DFT results

1. PdNi3Ge2 in P4mm: DFT-r2SCAN density of states within about 0.2 eV of the Fermi level 0.193 states/eV per atom